DFT results

## baddeleyite-type HfO₂, strontium dopant on a hafnium site (Sr_Hf), total spin moment of 0 μB in the 0 charge state and 1 μB in the -1 charge state, with a metastable structure in the 0 charge state
HSE06 results
remark: one charge is never the lowest (negative U); the host also self-traps holes; such energies were too low in their lab check
vertical absorption energy for exciting a valence band electron to the defect at charge 0: 5.46 eV

## β-Si₃N₄ in P6₃/m, germanium dopant on a silicon site (Ge_Si), spin magnetic moments of 1 and 0 μB in charge states -1 and -2, respectively
HSE06 results
remark: one charge is never the lowest (negative U); it has rearranged away from the named sites; such energies were too low in their lab check
vertical photoionisation energy for electron release from charge state -2: 3.73 eV
vertical luminescence energy for valence-band hole capture, initial defect charge -2: 2.03 eV